Task: estimate the PET-MAD-S 1.6 (machine-learned potential) result for HgCd6Se5Te2 [R3m].
Answer: G_VRH 14.96 GPa, E_VRH 40.33 GPa, elastic constant C11 68.43 GPa, elastic constant C12 33.83 GPa, elastic constant C13 30.18 GPa and elastic constant C33 72.67 GPa

Q: What does DFT (r2SCAN) give for P4N6O [Pnnm]?
A: The conduction-band effective mass is 0.63 m_0.